Computed values

## TaB₂ [P6/mmm], substitutional vanadium impurity at the Ta site
optB86b-vdW on r²SCAN geometries results
local magnetic moment on V: 0 μ_B

## ZrSi₂ [Cmcm], interstitial vanadium diffusion, c < a < b setting
RPBE on r²SCAN geometries results
magnetic moment of V at the transition state: 0.29 μ_B